DFT results

compound; space group; case; method; remark; substitution energy E_sub [eV]
Sn4S7Se; P3m1; As substituting for S (site 7 of 7), 1 in 21; PBE+D3(BJ); -; 1.98
CdZn5O6; P3m1; Fe substituting for Zn (site 1 of 5), 1 in 15; r²SCAN; doubtful: it includes the strain energy of another functional's geometry; 0.43
Li3SbS3; R-3, No. 148; Si(Sb), substitution level 1/4; PBEsol; -; 0.44
Sb2SeTe2; C2/m, No. 12; Cl(Te) (6-fold site), substitution level 1/12; PBE+D3; doubtful: it includes the strain energy of another functional's geometry; -0.59
CoNi4Si10; Immm; Ag substituting for Ni (site 2 of 2), 1 in 8; AM05; doubtful: it includes the strain energy of another functional's geometry; 3.55
SnSb2Se2Te2; R3m, No. 160; Bi(Te) (site 2 of 2), substitution level 1/8; PET-MAD-S 1.6 (machine-learned potential); doubtful: it includes the strain energy of another functional's geometry; 0.56
HfSiO4; F-43m, No. 216; B(Si), substitution level 1/4; MACE-MPA-0 (machine-learned potential); -; 3.60
BaCa3Zn2N4; Amm2, No. 38; C(N) (site 2 of 4), substitution level 1/12; LDA; doubtful: it includes the strain energy of another functional's geometry; 3.49
NaCl-type CdS; -; Sb(S), substitution level 1/16; LAK; doubtful: it includes the strain energy of another functional's geometry; 3.46
ordered Hg0.5Cd0.5S; P6_3mc, No. 186; Te(S) (next to 3 Cd and 1 Hg), substitution level 1/16; PBE+D3(BJ); doubtful: it includes the strain energy of another functional's geometry; 0.84
ordered Ta0.5Nb0.5Si2; P2, No. 3; W(Nb) (site 1 of 2), substitution level 1/6; PET-OMAD-S (machine-learned potential); -; 0.86
cubic SnTe; -; Se(Te), substitution level 1/16; PET-MAD-S 1.6 (machine-learned potential); -; -0.21
InAl2Sb3; P1, No. 1; Sn(Al) (site 2 of 4), substitution level 1/8; PW91; doubtful: it includes the strain energy of another functional's geometry; 0.93
KBa2AsBr2; Amm2, No. 38; Ca(Ba), substitution level 1/8; PBE; -; 0.38
Pt6GaSn; P4/mmm; In substituting for Sn, 1 in 4; optB88-vdW; doubtful: it includes the strain energy of another functional's geometry; 0.00
ordered CdTe0.5Se0.5; P-4m2, No. 115; In(Cd), substitution level 1/16; r²SCAN; doubtful; 0.84
MgZnSn2O6; R3; Bi substituting for Sn (site 2 of 2), 1 in 8; r²SCAN; -; 3.20
Cd2Hg2SeTe3; R3m, No. 160; Al(Hg) (next to 4 Te), substitution level 1/8; PBE; -; -0.39
NaAuF4; I4/mcm, No. 140; Mg(Au), substitution level 1/4; MACE-MPA-0 (machine-learned potential); -; -5.37
WMoSSe3; P3m1, No. 156; As(Se) (site 3 of 3), -2% (0001) epitaxial strain, dopant fraction 1/12; PET-OMat-S+D3(BJ) (machine-learned potential); -; 1.03
Cd2ZnHgSSe3; Pm, No. 6; Sb(Se) (next to 1 Cd, 2 Hg and 1 Zn), substitution level 1/12; PBEsol; -; 1.73
NbSiC2; R3m, No. 160; P(C) (next to 3 Nb and 1 Si), substitution level 1/14; PET-OMat-S (machine-learned potential); -; 0.00
ordered In0.5Ga0.5Sb; P3m1, No. 156; Pb(In), substitution level 1/9; r²SCAN; doubtful; 0.96
CsAg4Se3; P4/mmm; Br substituting for Se (4-fold site), 1 in 12; SevenNet-0 (machine-learned potential); -; -1.24
Ba3SrNb2O9; P-3m1, No. 164; Mo(Nb), substitution level 1/4; PBEsol; doubtful: it includes the strain energy of another functional's geometry; 2.87
CoPtNiAl3; C2/m, No. 12; Au(Pt), substitution level 1/4; PET-OMat-S (machine-learned potential); -; 1.50
SrZn2Sb2; P-3m1; Se substituting for Sb, 1 in 12; PBEsol; -; -0.57
ordered Mg0.5Cd0.5Te; P3m1, No. 156; Sb(Mg), substitution level 1/9; PBEsol; doubtful; 3.24
LiPtGa2; Fm-3m, No. 225; Mg(Ga), substitution level 1/16; PBEsol; -; -0.15
Ba2Bi2O2Se3; C2/m, No. 12; P(Se) (6-fold site), substitution level 1/9; PBE; doubtful: it includes the strain energy of another functional's geometry; 2.40
BaCu2As2; I4/mmm; Al substituting for Cu, 1 in 10; PBE; doubtful: it includes the strain energy of another functional's geometry; -0.66
Bi2Sb4Se2Te7; P1, No. 1; Hf(Bi) (next to 2 Se and 4 Te), substitution level 1/4; PET-OMAD-S+D3(BJ) (machine-learned potential); -; -1.55